PtNi7 (Cmmm), +0.8% biaxial strain in the (001) plane | GGA-PBEsol | longest Ni bond length in the first coordination shell 2.597 Å | lattice strain Δd/d_0 of the (001) planes -0.982 %
La-Ni compound La₂Ni₃ (Cmce), +1% uniaxial strain along [001] | r²SCAN | longest Ni bond length in the first coordination shell 2.506 Å | strain averaged over the two transverse directions -0.427 %
Zn2Ni12CuAg (Cmmm) | GGA-PBEsol | longest Ni bond length in the first coordination shell 2.648 Å
La4NiO8 (Cmmm), -1% uniaxial strain along [001] | r²SCAN | longest Ni bond length in the first coordination shell 2.002 Å | strain averaged over the two transverse directions 0.320 %
Mn-Co-Ni compound MnCoNi₂ (Pmmm), -0.75% biaxial strain in the (001) plane | GGA-PBEsol | longest Ni bond length in the first coordination shell 2.536 Å | lattice strain Δd/d_0 of the (001) planes 0.478 %
Fe-Co-Ni compound FeCoNi₆ (Cmcm) | GGA-PBEsol | longest Ni bond length in the first coordination shell 2.486 Å
Ni-Rh-Pd compound NiRh₇Pd₂ (C2), +1.6% biaxial strain in the (001) plane | GGA-PBEsol | longest Ni bond length in the first coordination shell 2.704 Å | lattice strain Δd/d_0 of the (001) planes -1.008 %
CoPtNiSi3 (Pmm2) | r²SCAN | longest Ni bond length in the first coordination shell 2.505 Å